DFT results

Heusler Co2GaTa (110), 6.2 Å film by DFT-PBEsol → surface formation energy 2.27 J m-2
CuGaGe (110) (F-43m), 6.1 Å film by r2SCAN+SOC → calculated band gap 0.00 eV